Computed values

Compound, Method, Height of Rh above the clean surface's top atoms [Å], Displacement of Rh from the lattice site [Å], Distance from Rh to the nearest Cu [Å], Bader charge of Rh [e], Largest displacement of a host atom [Å]
Rh_Cu in Cu(111) (site depth 4.1 Å), rev-vdW-DF2, -4.11, 0.03, 2.57, -0.38, 0.05